Calculated properties

Compound & Symmetry & Case & Functional & Remark & Result \\
\hline
hydrogenated amorphous SiC with 42 atomic percent hydrogen (simulated as Si$_{40}$C$_{44}$H$_{60}$) & - & reaction Si-H + HBr → Si-Br + H2 of one molecule with one Si-H bond, H bound to 1 Si is displaced from Si with 2 H and 2 C ligands, at a single representative 1.49 Å bond & r²SCAN+rVV10 & this method missed its lab check on reaction energies; the glass is a bond-switching model & Gibbs free energy of reaction at 25 °C with the byproduct released to the gas phase and each gas at 1 bar -0.02 eV; Gibbs free energy of reaction at 400 °C with the byproduct released to the gas phase and each gas at 1 bar 0.09 eV; Gibbs free energy of reaction at 900 °C with the byproduct released to the gas phase and each gas at 1 bar 0.20 eV \\
Nb$_{4}$N$_{3}$ & I4/mmm & vacancy-mediated migration of Ca, replacing niobium, with a niobium-site vacancy as its partner & RPBE on r²SCAN geometries & not checked against measurements & solute–vacancy binding enthalpy at 0 K (positive when the pair is bound) 0.05 eV \\
outward diffusion of N at the Si/Ti-terminated C54-TiSi2(131) surface & - & axes a < b < c, the most weakly bound atom of an adsorbed layer of 5.4 N atoms/nm² (4 per cell), with the others left on the surface, from its most stable site 2.15 to 4.3 Å deep to that up to 2.15 Å deep & r²SCAN+rVV10 on rescaled rev-vdW-DF2 geometries & not checked against measurements & overall barrier height excluding zero-point energy 1.39 eV \\
amorphous CaMgSi2O6 & - & reaction Si-O + NH3 → Si-NH2 + H-O of one molecule with one Si-O bond, at one 1.6 Å bond picked as typical, with the attacked Si bonded to 4 O, and the leaving O to 1 Si, 1 Mg and 1 Ca at angles of 118° and 144° to the bond & PBE0-D3(BJ) on r²SCAN+rVV10 geometries & not checked against measurements; a learned potential made the glass; other bonds change too; the search is unsure in glasses with a metal & pre-reactive complex energy relative to the separated reactants (free molecule and empty glass) 0.52 eV \\
TaSi$_{2}$ (tantalum disilicide) & P6$_{2}$22 & P at a vacancy trap on the Si sublattice, 5 Ta and 7 Si around the P atom, energy to form the vacancy counted, P2 gas as the P source, removed Si placed in a pure Si reservoir & RPBE on rescaled r²SCAN geometries & not checked against measurements & E$_{sol}$ (no ZPE) -0.54 eV; solution energy E$_{sol}$ with r²SCAN ZPE -0.51 eV \\
amorphous In-Ga-Zn oxide (In:Ga:Zn = 3:1:2) & - & O atom (neighbours Ga at 1.90 Å (which has 5 O), Zn at 1.99 Å (4 O), Zn at 2.08 Å (5 O), In at 2.48 Å (6 O)), defect-free, quenched sample 5, 1 eV broadening, energy scale calibrated to ZnO's measured peak & r²SCAN with half a core hole & not checked against measurements; a learned potential made the glass & O K-edge absorption cross section at the 1st of 2 peaks 1.36 Mb; peak absorption cross section at the oxygen K edge (2nd peak out of 2) 0.85 Mb \\
SiO$_{2}$(101) (α-cristobalite, 4.9 single silanols/nm²) & - & band of the Si-O stretch of OH bonded to Hf and Si (one mode per cell) at the reacting site before the step O-HfCl3* + H2O2 → O-HfCl2(OOH)* + HCl (earlier: HfCl4 binds at O-H and loses Cl as HCl), in-plane cell area of 1.6 nm² & GGA-PBEsol & - & average length of the stretching bonds 1.685 Å \\
an intermediate of the gas-phase ligand exchange WH2Cl4 + BH3 → WH3Cl3 + BH2Cl & - & singlet, with both the old and the new bonds & ωB97X-D3(BJ) & - & d(B–Cl) for the bond formed by the reaction 1.91 Å; Mayer bond order (MBO) of the B–Cl bond created during the reaction 0.82 \\
ligand dissociation step Rh(acac)(CO)$_{2}$(ad) → acac(ad) + Rh(CO)$_{2}$(ad) on the (111) facet of Rh & - & acac: acetylacetonate & harmonic transition-state theory on r²SCAN+rVV10//rev-vdW-DF2 & the same calculation in rev-vdW-DF2 missed its lab check on barriers; a ligand is bound by another atom than usual; the barrier may be too low, as DFT didn't follow the whole path; DFT didn't follow the whole path; the slab's lower magnetic state isn't used & log10 k$_{b}$ (s⁻¹ per site, unit coverages) at 300 °C 6.7 \\
gas-phase dissociation Y(tBu)Cl$_{2}$ → YCl$_{2}$ + tBu & - & - & CCSD(T)//ωB97X-D3(BJ) & not checked against measurements & energy required to break the bond at T = 0 K 2.59 eV \\
2H-molybdenum disulfide & - & As$_{\mathrm{Mo}}$ & HSE & this method missed its lab check & minimum stable charge state -1 e \\
Si2CN4 & Aea2 & Ag on Si's site, with the pure elements as reservoirs & HSE & not checked against measurements & ΔH$_{f}$ (E$_{F}$ = E$_{VBM}$ + E$_{g}$/2) 7.84 eV; q minimizing the formation energy E$_{f}$(q) at E$_{F}$ = E$_{g}$/2 above the VBM -2 e; defect formation energy ΔH$_{D}$,q (q = +2, E$_{F}$ = E$_{V}$) 7.07 eV; defect formation energy ΔH$_{D}$,q (q = +1, E$_{F}$ = E$_{V}$) 7.79 eV; defect formation energy ΔH$_{D}$,q (q = -1, E$_{F}$ = E$_{V}$) 11.48 eV; defect formation energy ΔH$_{D}$,q (q = -2, E$_{F}$ = E$_{V}$) 13.62 eV \\
Co_2 on bare wz-ZnO(10$\bar{1}$0) & - & lowest-energy isomer identified, without surface reaction & r²SCAN+rVV10 & this method missed its lab check; rests on an intact structure that is metastable against reacting with the surface & binding energy per atom relative to isolated adatoms (positive = bound) 0.43 eV; energy to remove one atom from the cluster as an isolated adatom 0.85 eV; E$_{b}$/n relative to isolated gas-phase atoms (positive = bound) 2.90 eV \\
an O vacancy with 2 N in place of 2 O beside it near the interface of amorphous Al2O3 on amorphous SiO2 & - & 0.6 Å into the amorphous Al2O3 from interface 1 & HSE & one site in one model & net spin polarization N↑ − N↓ in charge state +2 0.00 μB \\
6L WS$_{2}$ stack with AbA BcB CaC BcB CaC AbA stacking & - & sites labeled bottom to top, uppercase for anions and lowercase for cations & optB86b-vdW & not checked against measurements; this method probably binds layers somewhat too strongly & binding energy per pair of adjacent layers 25.14 meV/Å^2 \\
OsSi (osmium monosilicide) & Pm$\bar{3}$m & randomly distributed substitutional Os on Si sites, 6.1 per 100 lattice sites, i.e. 12% of the Si sublattice, ferromagnetic initialization & LDA on PBEsol geometries & relaxed without spin & average local moment magnitude 0.00 μB; maximum magnitude of the on-site magnetic moment 0.49 μB \\
SiCl$_{4}$ adsorbate on the NiSi(111) slab with mixed Ni–Si termination and a pre-existing adlayer of 2.6 PF$_{3}$ units per nm² & - & in-plane cell area 1.16 nm² & rev-vdW-DF2 & - & max. Cl-Si bond length (adsorbate) 2.05 Å \\
lead-doped P6₃mc ZnO with 1.39% substitution on the zinc sublattice (5.9×10²⁰ dopant atoms/cm³) & - & periodic dopant array, charge state q = 0, cell fixed to the undoped r2SCAN lattice, local symmetry 3m & r²SCAN & not checked against measurements & avg. NN bond length at the Pb atom 2.313 Å; shortest bond length around Pb 2.294 Å; longest Pb nearest-neighbor bond length 2.370 Å; shift of Pb away from its nominal lattice site 0.08 Å; average distance from the original host atom to its nearest neighbors before substitution 1.973 Å \\
amorphous HfO$_{2}$ on an amorphous Al$_{2}$O$_{3}$ substrate & - & Hf atom (bonded to 5 O at 2.03 to 2.76 Å; 1.8 Å from the defect's centre; 0.5 Å into the amorphous HfO2 from the interface) at an O vacancy (charge -2; 0.5 Å into the amorphous HfO2 from the interface) in a stack & HSE06 ΔSCF & atoms' shifts narrowly missed their lab check; one small model of the interface; includes a wider rearrangement of the stack; the frozen core made Hf's shifts 21% too large in test molecules & Hf 4f core-level shift (CLS) referenced to the same atom in the defect-free cell -1.72 eV \\
zinc-blende aluminum arsenide & F$\bar{4}$3m & C$_{\mathrm{As}}$-O$_{\mathrm{As}}$ complex, charge 0, Cs symmetry, local vibrational mode: the 10th highest of 12 found about its light atoms, mostly of atoms other than the defect's C and O, in a phonon gap & r²SCAN & further local modes may be missing & mode kinetic energy fraction on Al at 2.05 Å from the defect's C 0.23; fraction of the mode's kinetic energy on an Al atom 2.04 Å from the defect's C (larger fraction of 2 such atoms) 0.21; fractional contribution of the defect's carbon atom to the kinetic energy of the mode 0.08; fraction of the mode's kinetic energy on a nearby As atom (larger contribution of 2 such atoms) 0.07; mode kinetic energy fraction on Al at 1.95 Å from the defect's C 0.06; kinetic energy distribution (KED) fraction for the more weakly contributing of 2 Al atoms located 2.04 Å from the defect C 0.05 \\
pristine Ir(111) slab & - & band of the Ir-F stretch of F bonded to Ir (mixed with the skeletal bend at B bonded to two F and Ir; one mode per cell) at the reacting site before the step F* + BF2* → BF3 (earlier: BF3 dissociates at its bond to F), in-plane cell area of 1.0 nm² & r²SCAN+rVV10 & such values missed their lab check in r2SCAN+rVV10 & wave number (harmonic) 533 cm-1 \\
CHOH adsorbed on Ru(10-15) precovered with 1.8 PhEt per nm² & - & 1.69 nm² cell, PhEt: ethylbenzene & r²SCAN+rVV10//rev-vdW-DF2 & the same calculation in rev-vdW-DF2 missed its lab check on clean surfaces & ΔE$_{form}$ with CH$_{4}$, H$_{2}$O and H$_{2}$ gases as the energy reference 0.95 eV \\
yttrium aluminum garnet (YAG) & - & Ag$_{\mathrm{Y}}$ & HSE & a charge may not be stable; the carriers may be the host's own; a further charge may be stable & most positive stable charge state 2 e \\
hydroxylated α-Al2O3(0001), with 5.1 terminal OH and 5.1 bridging OH per nm² & - & reaction O-H* + MgCp2 → O-Mg(C5H5)* + CpH (first ligand exchange), 1.37 nm² cell & r²SCAN+rVV10 & other bonds change too & product bond length r(Mg–O) for the newly formed bond 2.15 Å \\
amorphous phase of In-Ga-Zn-O with 3:2:1 cation stoichiometry & - & O atom (neighbours Zn at 1.97 Å (which has 4 O), Ga at 2.03 Å (5 O), In at 2.06 Å (4 O), In at 2.30 Å (6 O); 2.88 Å from the defect) at an O vacancy with one H 2.3 Å away (charge -1; as H on metal; the missing O was bonded to 2 In and 2 Ga; the metals nearest to the vacant site are In at 1.8 Å, Ga at 2.2 Å, In at 2.4 Å, Ga at 2.4 Å and In at 2.8 Å) & HSE06 ΔSCF on r²SCAN geometries & not checked against measurements; a learned potential made the glass; metals trap two of the electrons, and in HSE06 such forms are almost never as stable as charge +1; without the cell's charged background, about 0.2 eV higher per unit of positive charge & ΔE$_{B}$(O 1s) with respect to the pristine-film O average 0.79 eV \\
rhombohedral lanthanum aluminate & R$\bar{3}$c & diffusion of O-site F via O vacancies, path: the lowest for long-range travel, charge +3 & GGA-PBEsol & rough, as the host's stress is far from linear; the pair may not be bound; a rival form or path lies close; an unconfirmed saddle; not checked against measurements & migration volume (positive if pressure raises the barrier) 4.6 Å^3; slope of migration energy vs. tensile biaxial strain in the (001) plane -70 meV/%; min. dE_m/dε over orientations (uniaxial stress ∥ [100], tensile ε > 0) -45 meV/%; highest change in migration barrier per unit tensile strain over all orientations, uniaxial stress along [100] 13 meV/% \\
ordered In$_{0.75}$Al$_{0.25}$As & P$\bar{4}$3m & Pd$_{\mathrm{i}}$, alloy with an ordered atomic arrangement & HSE & - & distance between Pd and its nearest neighbor As in the +1 charge state 2.46 Å; distance between Pd and its nearest neighbor Al in the 0 charge state 2.50 Å \\
the gas-phase dissociation Sn(O2CH)2 → Sn(O2CH) + O2CH & - & - & CCSD(T)//ωB97X-D3(BJ) & not checked against measurements & energy required to break the bond at T = 0 K 4.41 eV \\
amorphous In-Ga-Zn oxide (In:Ga:Zn = 2:1:2) & - & O atom (bonded to 1 In, 1 Ga and 2 Zn; 3.32 Å from the defect) at an O vacancy holding one H (charge -1; as H on metal; the missing O was bonded to 2 In and 2 Zn; nearest metals In at 2.0 Å, Zn at 2.0 Å, In at 2.1 Å, Zn at 2.3 Å and Ga at 3.4 Å) & HSE06 on r²SCAN geometries & such values missed their lab check; a learned potential made the glass; it may ionize in a larger cell; metals trap two of the electrons, and in HSE06 such forms are almost never as stable as charge +1 & electric quadrupole coupling constant C_Q of the O-17 nucleus 2.50 MHz \\
amorphous phase of In-Ga-Zn-O with 10:1:1 cation stoichiometry & - & O atom (neighbours In at 2.13 Å (which has 4 O), In at 2.21 Å (5 O), In at 2.38 Å (6 O), In at 2.40 Å (5 O); 2.5 Å from the defect) at an O vacancy (charge +2; the missing O was bonded to 4 In; nearest metals In at 2.3 Å, In at 2.5 Å, In at 2.5 Å, In at 3.1 Å and In at 3.6 Å) & r²SCAN ΔSCF & not checked against measurements; a learned potential made the glass; without the cell's charged background, about 0.2 eV higher per unit of positive charge & ΔE$_{B}$(O 1s) with respect to the pristine-film O average 0.42 eV \\
individual Y atom on a free-standing 1H-MoTe$_{2}$ membrane with a single-atom Mo vacancy & - & - & RPBE on r²SCAN+rVV10 geometries & the same calculation in r2SCAN+rVV10 missed its lab check & depth of the deepest binding site below the free-atom energy (positive if bound) 7.72 eV; relative energy of the permeation transition state (reference: isolated atom) -3.27 eV; energy relative to an adatom on the pristine sheet at its deepest site -6.41 eV; transition-state energy for passing through the sheet, relative to an adatom on the pristine sheet -1.95 eV \\
amorphous gallium zinc oxide with an atomic Ga:Zn ratio of 1:2 & - & O atom (bonded to 2 Ga and 1 Zn; 3.42 Å from the defect) at an O vacancy (charge +2; the missing O was bonded to 3 Zn; nearest metals Zn at 1.8 Å, Zn at 1.9 Å, Ga at 3.0 Å, Ga at 3.1 Å and Ga at 3.2 Å) & r²SCAN & not checked against measurements; a learned potential made the glass; includes a lasting rearrangement of the glass; without the cell's charged background, about 0.2 eV higher per unit of positive charge; with the core hole its sign may differ & initial-state ΔBE(O 1s) vs. the O mean in the defect-free film 0.12 eV; initial-state O 1s core-level binding energy shift relative to the same atom in the defect-free structure -0.16 eV \\